We ran MACE-MPA-0 (machine-learned potential) on cubic intermetallic ZrAgZn2 (F-43m) and found that its B0 is 106 GPa.